First-principles data

AtK in Fm-3m, cubic, (001)-oriented surface, film thickness 14.4 Å by TM -> surface energy 0.13 J/m2
Bi2La2PSc2 in I4/mmm, tetragonal, (100)-oriented surface, film thickness 12.1 Å by GGA-PBEsol -> surface energy 0.83 J/m2
Ni2Si2Yb in I4/mmm, tetragonal, (100)-oriented surface, film thickness 7.8 Å by r²SCAN (remark: doubtful) -> surface energy 1.73 J/m2
Al6Cu3Ir in P3m1, trigonal, (11-20)-oriented surface, film thickness 4.1 Å by HSE (remark: doubtful: it includes the strain energy of another functional's geometry) -> surface energy 1.43 J/m2
Mg3ZnIn2 in P4/mmm, (110) surface, 4.4 Å film by GGA-PBEsol -> surface energy 0.72 J/m2
Sr2PdAuIn4 in Amm2, (010) surface, 11.4 Å film by WC (remark: doubtful: it includes the strain energy of another functional's geometry) -> surface energy 0.91 J/m2
MgTi in P4/nmm, tetragonal, (101)-oriented surface, film thickness 10.9 Å by r²SCAN -> surface energy 1.47 J/m2
Hf6PtTe2 in P-62m, hexagonal, (10-10)-oriented surface, film thickness 19.8 Å by rMS-RPBEl (remark: doubtful: it includes the strain energy of another functional's geometry) -> surface energy 1.28 J/m2
Mo5Ta in P-3m1, trigonal, (10-10)-oriented surface, film thickness 11.6 Å by MACE-MPA-0 (machine-learned potential) -> surface energy 3.10 J/m2
ScPdIn2 in Cmcm, (001) surface, 14.5 Å film by LDA (remark: doubtful: it includes the strain energy of another functional's geometry) -> surface energy 1.56 J/m2
SrY3In2 in Pmc21, (110) surface, 9.3 Å film by optPBE-vdW (remark: doubtful: it includes the strain energy of another functional's geometry) -> surface energy 1.02 J/m2
AgInMg2S4 in Cm, monoclinic, (010)-oriented surface, film thickness 4.1 Å by PET-OMat-S (machine-learned potential) -> surface energy 0.35 J/m2
AuIn8 in I4/mmm, tetragonal, (100)-oriented surface, film thickness 14.7 Å by GGA-PBEsol (remark: doubtful: the cells may differ in a second way, such as a distortion that only some of them made, so their differences needn't come from the stated change) -> surface energy 0.49 J/m2
AgAlLaY in P4mm, tetragonal, (110)-oriented surface, film thickness 10.1 Å by LDA (remark: doubtful: it includes the strain energy of another functional's geometry) -> surface energy 1.11 J/m2
hexagonal H3O3Y, (0001)-oriented surface, film thickness 7.0 Å by vdW-DF3-opt1 (remark: doubtful: it includes the strain energy of another functional's geometry) -> surface energy 0.81 J/m2
CdGeK2O4 in I-4, tetragonal, (100)-oriented surface, film thickness 11.8 Å by HSE -> surface energy 0.46 J/m2
Al3Cu7 in C2/m, monoclinic, (110)-oriented surface, film thickness 10.7 Å by HSE (remark: doubtful: it includes the strain energy of another functional's geometry) -> surface energy 1.61 J/m2
CuPSe in Pnma, orthorhombic, (001)-oriented surface, film thickness 5.4 Å by GGA-PBEsol -> surface energy 1.00 J/m2
Au6CuIn2 in P42/mnm, (001) surface, 8.0 Å film by PET-OMat-S (machine-learned potential) -> surface energy 0.83 J/m2
AgAu2BaGa in I-4m2, tetragonal, (100)-oriented surface, film thickness 4.4 Å by HSE (remark: doubtful: it includes the strain energy of another functional's geometry) -> surface energy 0.64 J/m2
P2Ru3Ti in Pmc2_1, orthorhombic, (110)-oriented surface, film thickness 9.8 Å by GGA-PBEsol -> surface energy 2.52 J/m2
AuCu in Pm-3m, cubic, (110)-oriented surface, film thickness 10.8 Å by EAM (force field) -> surface energy 1.33 J/m2
alpha-Rb2Te, (010)-oriented surface, film thickness 11.0 Å by GGA-PBEsol -> surface energy 0.22 J/m2
tetragonal C2Ce in I4/mmm, tetragonal, (110)-oriented surface, film thickness 13.1 Å by r²SCAN -> surface energy 0.83 J/m2